Calculated properties

## AlSbP<sub>2</sub>Br<sub>2</sub> (space group P2/m)
DFT-PBEsol results
mean distance from the Br site to its 4 nearest neighbours: 2.882 Å